DFT results

When CrTl<sub>2</sub>F<sub>6</sub> (#164) is calculated with PBEsol, the E<sub>f</sub> is -2.2 eV atom⁻¹.
When CrV<sub>2</sub>B<sub>6</sub> (#191) is calculated with rSCAN, the average DOS within approximately ±0.2 eV of the Fermi level is 0.370 states/eV per atom, the spin polarisation in the vicinity of the Fermi level is -2.87 % and the maximum spin magnetic moment on a single atom is 2.108 μ_B.